First-principles data

| Formula | Space group | System | Theory | Remark | Work function φ [eV] |
|---|---|---|---|---|---|
| (11-20)-oriented hexagonal NbMoN2 surface | P6_3/mmc | film thickness 5.8 Å | LDA | - | 3.82 |
| tetragonal MnFeS2 | P-4m2 | 2D slab, 4-layer slab | HSE06+D3(BJ) | doubtful | 5.77 |
| (101)-oriented tetragonal U2SbN2 surface | I4/mmm | film thickness 10.9 Å | LDA | - | 2.52 |
| (100)-oriented tetragonal PtAuCuIn surface | I-4m2 | film thickness 9.9 Å | PBEsol | - | 4.58 |
| (010)-oriented orthorhombic Au2ZnAl2 surface | Pmmn | film thickness 4.3 Å | r2SCAN | - | 4.45 |
| (110)-oriented tetragonal MgIr4 surface | I4/m | film thickness 17.2 Å | r2SCAN | - | 5.14 |
| PdFeOTe | P4/nmm | (100) surface, 7.7 Å film | LDA | - | 4.92 |
| (110)-oriented cubic RhNiCuGa surface | F-43m | film thickness 10.2 Å | r2SCAN | - | 4.87 |